Calculated properties

r2SCAN+rVV10 predicts that Mg2ZnO3 (Fddd) has a bulk modulus of 178 GPa.

r²SCAN predicts that Re$_2$O$_7$ (#14) has a bulk modulus of 15 GPa.

r²SCAN gives GeSb$_7$ (#6) a bulk modulus of 31 GPa.

r2SCAN+rVV10 gives ordered CsGe$_{0.5}$Si$_{0.5}$ (#15) a bulk modulus of 16 GPa.